DFT results

Q: What does hybrid DFT (HSE06) give for the (10$\bar{1}$0) surface plane of rhombohedral Ba$_{2}$RhNi$_{2}$ in R$\bar{3}$m (3.7 Å slab)?
A: The theoretical bandgap energy is 0.0 eV.

Task: estimate the HISS+SOC result for an ultrathin sheet of trigonal PbZnTe$_{2}$ in P3m1 (1-layer-thick film).
Answer: theoretical bandgap energy 1.6 eV

Q: What does HISS+SOC give for Zr2PtGe in P21/m?
A: The theoretical bandgap energy is 0.0 eV.

Q: What does HISS+SOC give for a (100) film of BaNi2Si (about 10 Å thick, with La for the outermost Ba)?
A: The theoretical bandgap energy is 0.0 eV.